Computed values

| Compound | Symmetry | System | Method | Remark | Result |
|---|---|---|---|---|---|
| clean (111) facet of Cu | - | reaction HfCpCl3 → Hf(C5H5)Cl2* + Cl* (HfCpCl3 = trichloro(cyclopentadienyl)hafnium) at a full inhibitor layer of acetylacetone (enol) (bound by Hacac → C5H7O2* + ½ H2; 2.7 per nm²), 1.48 nm² supercell | r²SCAN+rVV10 | the inhibitors move aside, over an unknown barrier | Bader charge of the reacting Hf atom at the transition state 2.08 e; Bader charge of the reacting Cl atom at the transition state -0.61 e |
| amorphous InGaZnO4 (a-InGaZnO4) | - | O atom (of a hydroxyl; neighbours Ga at 1.95 Å (which has 4 O), In at 2.31 Å (5 O), In at 2.37 Å (5 O); H at 0.983 Å; 0.98 Å from the defect) at interstitial H (charge +1; as a hydroxyl; nearest metals Ga at 2.4 Å, Ga at 2.6 Å, In at 2.7 Å, In at 2.8 Å and In at 2.8 Å) | r²SCAN with a full core hole | such values missed their lab check; a learned potential made the glass | shift of the onset of the O K-edge absorption (relative to the same atom without the defect) 2.15 eV; shift of the centroid of the O K-edge absorption (relative to the same atom without the defect) 0.87 eV |
| diamond cubic silicon | - | substitutional copper atom, charge +1, spin 1, about C3v symmetry, nucleus: Si with 4 Si at 2.35 to 2.39 Å, 3.87 Å from the atom with the most spin, mean of 3 alike | DD-PBE0 on HSE06 geometries | the ground state is unsure; the isotropic part lacks core polarization | isotropic ²⁹Si hyperfine coupling a -2.77 MHz; axial ²⁹Si hyperfine coupling b (A∥ = a + 2b) -1.31 MHz |
| O at the symmetric tilt GB in hcp Ru with boundary plane (10-11) and tilt axis [1-210] | - | with 1.52 solute atoms per square nanometre | PBEsol | the same calculation in r2SCAN missed its lab check | segregation energy from its most stable site in bulk Ru (negative if bound) (most stable site) -0.88 eV |
| the reaction MoCl4* + Si* → MoCl3* + SiCl* on Si-terminated Mo3Si(110) | - | - | harmonic transition-state theory on optB88-vdW//rev-vdW-DF2 | the same calculation in rev-vdW-DF2 missed its lab check on barriers | log10 of the forward rate constant in s⁻¹ (200 °C, per site at unit coverages) 6.9; log10 of the forward rate constant in s⁻¹ (300 °C, per site at unit coverages) 8.0; log10 of the forward rate constant in s⁻¹ (400 °C, per site at unit coverages) 8.7; log10 of the backward rate constant in s⁻¹ (300 °C, per site at unit coverages) 4.5 |
| gas-phase dissociative ionization e⁻ + Si(tBu)F3 → SiF3 + tBu⁺ + 2 e⁻ | - | - | ωB97M-V//ωB97X-D3(BJ) | not checked against measurements | thermochemical threshold energy at 0 K 10.60 eV |
| cubic ruthenium aluminide | #221 | freestanding 1.04-nm-thick (100)-oriented thin film, thickness 7 atomic layers, two Al-terminated surfaces, plus an ordered top-side N adlayer, areal density 5.6 at./nm², T = 300 K, I ∥ [011] | r2SCAN | not checked against measurements | ballistic conductance per width (Fermi level shifted by -0.2 eV) 9.77 G₀/nm; ballistic conductance per width (Fermi level shifted by -0.1 eV) 8.17 G₀/nm; ballistic conductance per width (Fermi level shifted by +0.1 eV) 6.99 G₀/nm; ballistic conductance per width (Fermi level shifted by +0.2 eV) 6.45 G₀/nm |
| SiMe3(NMe2) adsorbed on Mo(110), with half a layer of O in threefold hollows (2×1) | - | intact molecule, surface coverage 0.89 nm^-2 | r²SCAN+rVV10 | not checked against measurements | adsorption energy (negative if bound) -0.92 eV |
| non-crystalline In-Zn oxide of metal composition In:Zn = 2:1 | - | In atom (neighbours O at 2.07, 2.10, 2.11 and 2.33 Å; nearest metal In at 3.09 Å; 2.16 Å from the defect) at an O vacancy holding one H (charge 0; as H on metal; the missing O was bonded to 4 In; nearest metals In at 2.0 Å, In at 2.2 Å, In at 2.2 Å, In at 2.7 Å and Zn at 3.6 Å) | LAK on r²SCAN geometries | a learned potential made the glass; it may ionize in a larger cell; this form is never the stable one in HSE06 | net s spin on the atom (in its PAW sphere) 0.042 electrons; net p spin on the atom (in its PAW sphere) 0.040 electrons; net d spin on the atom (in its PAW sphere) 0.007 electrons |
| the gas-phase dissociative ionization e⁻ + GeClBr3 → GeBr3⁺ + Cl + 2 e⁻ | - | - | B2GP-PLYP-D3(BJ)//ωB97X-D3(BJ) | not checked against measurements | thermochemical threshold energy at 0 K 11.68 eV |
| hydroxylated wurtzite ZnO(0001) (5.6 bridging OH/nm²) | - | reaction O-H* + HfCl4 → O-HfCl3* + HCl, 1.08 nm² supercell | HSE06-D3(BJ)//r²SCAN+rVV10 | r2SCAN+rVV10 missed its lab check on barriers; other bonds change too; the polar slab has an unscreened field | transition-state energy (relative to the separated reactants) -3.13 eV; largest barrier from a minimum on the path itself 1.53 eV |
| monolayer SnS2 on a polar monolayer of α-In2Se3-type Ga2S3 | - | 1×1 on 1×1 cells, the polar layer strained to fit, the polar layer's dipole towards SnS2, which lies on its fourfold side | optB86b-vdW | not checked against measurements | valence band offset (SnS2's edge minus the polar layer's) -1.177 eV; valence band edge of SnS2 relative to the vacuum below the polar layer -8.199 eV; conduction band offset (SnS2's edge minus the polar layer's) -1.430 eV; conduction band edge of SnS2 relative to the vacuum below the polar layer -6.666 eV |